DFT results

r2SCAN predicts that MnFeGa2 in I4/mmm, No. 139 has a shear modulus G of 56 GPa and a Young's modulus E of 145 GPa.
r2SCAN gives Ag2SiF6 in C2/m, No. 12 a calculated energy band gap of 3.01 eV.
r2SCAN gives Sr2InAl3 in Cm a formation energy from the elements of -0.37 eV per atom.
PBEsol predicts that Mn3Co4Ga in I4/mmm, No. 139 has a mean current spin polarization ⟨P⟩ (e-ph scattering only) of 100 %, a max. current spin polarization P_max over all directions (e–ph scattering only) of 100 %, an absolute value of the average spin polarisation of the phonon-limited current of 100 % and a ρph(300 K) along the most conductive axis of 36.41 uOhm cm.